Calculated properties

Crystal & Case & Functional & Remark & Electron barrier (interface that the polarization points away from) [eV] & Electron barrier (interface that the polarization points toward) [eV] & Hole barrier (interface that the polarization points away from) [eV] & Hole barrier (interface that the polarization points toward) [eV] \\
\hline
zero-bias junction of FE Hf$_{0.5}$Zr$_{0.5}$O$_2$(001) (Pca2_1) with Ti-terminated TiN(111) on both sides & 8 cation planes, ordered alloy model, TiN in the rock-salt structure strained to fit the film, abrupt interfaces with a single polar domain, P counted from cubic fluorite, top-interface first electrode plane with its metal swapped for Nb, polarized away from the top interface & RPBE on r2SCAN+rVV10 geometries & the same calculation in HSE06 missed its lab check; the film became distorted at an interface & 0.88 & 0.34 & 3.24 & 3.79 \\